DFT results

Within HSE06, CaMg2Ag2 [I4/mmm] (-1% biaxial strain in the (100) plane) is found to have a minimum optical phonon frequency ω_min at the Γ point (imaginary modes negative) of 77.32 cm^-1.